Computed values

[PBEsol ΔSCF on r2SCAN+rVV10 geometries] Cl-terminated Ge(100)-(2×1) (one Cl per dimer atom), O atom (in O4Ru; bonded to Ru) of reacted RuO4 (inserted into a surface bond), surface coverage 0.78 nm⁻² (remark: not checked against measurements; other products may be lower; less sure, as electrons probably drifted into a level that the hole pulls down): O 1s binding energy shift relative to O bonded to Ru in gas-phase RuO₄ = -2.79 eV
[r2SCAN ΔSCF] a-InGaZnO₄ cooled at a rate of 3 × 10¹² K/s, O atom (neighbours Ga at 1.84 Å (which has 4 O), Zn at 1.94 Å (3 O), In at 2.19 Å (5 O), In at 2.50 Å (5 O); H at 2.25 Å; 2.25 Å from the defect) at an O vacancy holding one H (charge -1; as H on metal; the missing O was bonded to 2 In and 1 Zn; nearest metals In at 1.8 Å, In at 1.9 Å, Zn at 2.2 Å, Ga at 3.3 Å and Zn at 3.5 Å) (remark: not checked against measurements; a learned potential made the glass; it may ionize in a larger cell; metals trap two of the electrons, and in HSE06 such forms are almost never as stable as charge +1; without the cell's charged background, about 0.2 eV higher per unit of positive charge): EB(O 1s) − ⟨EB(O 1s, defect-free film)⟩ = -0.24 eV
[r2SCAN ΔSCF] tetragonal SrTiO₃ (I4/mcm), Hᵢ–Na_Sr complex, charge 0, atom: O with 1 H at 0.97 Å, 2 Ti at 2.11 Å and 3 Sr at 2.75 to 3.08 Å, 1.0 Å from the defect (remark: such values missed their lab check): O 1s binding energy shift with respect to the corresponding site in the pristine bulk = 2.25 eV, O 1s XPS chemical shift vs. the mean of all oxygen sites in the defect-free crystal = 2.24 eV, O 1s initial-state CLS vs. the equivalent site in defect-free bulk = 1.22 eV, core-hole screening component of the oxygen 1s XPS chemical shift vs. the same crystallographic site in the defect-free crystal = 1.03 eV
[PBEsol ΔSCF on r2SCAN+rVV10 geometries] bare AlN (101̄0) substrate, O atom (in C4H10AlO; bonded to C and Al, and to Al of the surface) of reacted AlMe2(OiPr) (split into C4H10AlO (on Al and N) and CH3 (on Al)), surface coverage 0.59 nm⁻² (remark: not checked against measurements; other products may be lower): O 1s core-level shift with respect to O bound to C and Al in gaseous dimethylaluminum isopropoxide = 0.40 eV
[LAK ΔSCF on r2SCAN geometries] a-In-Ga-O (cation ratio In:Ga = 2:1), O atom (neighbours Ga at 1.88 Å (which has 5 O), Ga at 1.91 Å (5 O), In at 2.20 Å (6 O), In at 2.46 Å (6 O)), defect-free, melt-quenched sample 7 (remark: not checked against measurements; a learned potential made the glass): EB(O 1s) − ⟨EB(O 1s, defect-free film)⟩ = -0.19 eV
[PBEsol ΔSCF on r2SCAN+rVV10 geometries] clean C54-TiSi₂(001), O atom (bonded to C, and to Ti of the surface) of intact adsorbed Mo(CO)6, surface coverage 0.64 nm⁻² (remark: not checked against measurements; the thin slab distorts; the surface is metastable, as it has a lower form; at best metastable, as a reacted form is lower): O 1s XPS chemical shift (work function of the adsorbate-free surface added) from O bound to C in gas-phase molybdenum hexacarbonyl = -3.53 eV
[r2SCAN ΔSCF on r2SCAN+rVV10 geometries] amorphous HfO2 with 6.7 OH per nm², O atom (bonded to H and C, and to Hf of the surface) of intact adsorbed tBuOH, coverage 0.84 per nm² (remark: not checked against measurements; one small patch, and a learned potential made the glass): core-level O 1s binding-energy shift (relative to O bonded to H and C in gaseous tBuOH) = -0.30 eV, initial-state part of the O 1s shift (relative to O bonded to H and C in gaseous tBuOH) = 1.30 eV, final-state (screening) part of the O 1s shift (relative to O bonded to H and C in gaseous tBuOH) = -1.60 eV
[HSE06 ΔSCF on r2SCAN geometries] a-In-Zn-O (cation ratio In:Zn = 2:1), O atom (of those within 4 Å) whose 1s level changes most at an O vacancy holding one H (charge -1; with two electrons trapped on metals) (remark: not checked against measurements; a learned potential made the glass; without the cell's charged background, about 0.2 eV higher per unit of positive charge; most sites may ionize in a larger cell; some sites aren't minima in HSE06; some sites include a lasting rearrangement of the glass; most sites are probably less stable than at charge +1): average O 1s binding energy shift of 22 sites with respect to the O average in the defect-free film = -0.34 eV, ΔBE(O 1s) relative to the O mean in the defect-free film (min of 22 sites) = -1.15 eV, highest O 1s core-level shift among 22 sites, relative to the mean O 1s binding energy of the defect-free film = 0.21 eV, average O 1s binding energy of the 4 sites bonded to 2 In and 1 Zn minus the average for O in the defect-free film = -0.85 eV, ΔEB(O 1s) relative to the O average in the defect-free film (mean of the 6 sites coordinated to 3 In) = -0.57 eV, average O 1s binding energy of the 3 sites bonded to 3 In and 1 Zn minus the average for O in the defect-free film = 0.09 eV